DFT results

Task: estimate the r²SCAN result for boundary diffusion of Al along the Σ13 (510)[001] symmetric tilt GB in body-centered cubic Mo (remark: this method missed its lab check; may depend on the cell's width).
Answer: migration barrier of the Al_Mo–V_Mo complex in the [001] direction 1.77 eV and Em(Al_i) along [1-50], interstitial or interstitialcy 4.30 eV